Formula & Space group & Method & Fixed-lattice el-ph contribution to dE_g/dT at 300 K [meV/K] & Electron-phonon zero-point renormalization of the band gap (fixed lattice) [meV] & Electron-phonon renormalization of the band gap at 300 K (fixed lattice) [meV] \\
\hline
Ag2CdSiTeS3 & Cm, #8 & DFT (r2SCAN) & -0.32 & -74 & -141 \\